First-principles data

With DFT-r2SCAN, we obtain for substitutional Er (Er_Si) in Si (elemental silicon) (charge state -1, Er relaxed off-center) (remark: rough, as an atom is too loosely held to be harmonic) an on-site force constant of Er along the softest direction of 5.2 eV/Å², an on-site force constant of Er along the intermediate principal axis of 5.2 eV/Å² and an Er self-force constant along the stiffest principal axis of 11.2 eV/Å².

Calculations on an Er dopant on a Zn site (Er_Zn) in ZnInGaO4 (IGZO) (R3m) (ordered structure, +1 charge state) with DFT-r2SCAN yield an on-site force constant of Er along the softest direction of 19.9 eV/Å², an on-site force constant of Er along the intermediate principal axis of 19.9 eV/Å² and an Er self-force constant along the stiffest principal axis of 22.4 eV/Å².

With DFT-r2SCAN, we obtain for Er on C's site in 4H-SiC (P63mc) (4H polytype, quasi-cubic (k) C site, charge +3, Er relaxed off the site, like an interstitial beside a vacancy) an on-site force constant of Er along the softest direction of 10.8 eV/Å², an on-site force constant of Er along the intermediate principal axis of 17.3 eV/Å² and an Er self-force constant along the stiffest principal axis of 39.2 eV/Å².